When a dilute Br impurity in Zr₇N₈ (P-1) is calculated with DFT (r2SCAN), the N-site substitutional solution enthalpy of Br is 2.33 eV, the E_sol(Br_N) at the solubility limit is 4.14 eV and the volume change per Br atom substituting for N is 12.1 Å3.